Calculated properties

CaF6S [C2]; PBEsol (remark: doubtful); average volume per atom 14.2 Å³/atom
BeMg3S4 [R-3m]; optPBE-vdW; ΔHf -1.36 eV/atom
AlCNSi [P3m1], under uniaxial strain of -2.4% in the [11-20] direction; PET-OMAD-S (machine-learned potential); average volume per atom 10.3 Å³/atom
Zr2NiSi2 [Immm]; r2SCAN; wavenumber of the lowest-lying optical phonon at the Brillouin zone centre (negative if imaginary) 146.2 1/cm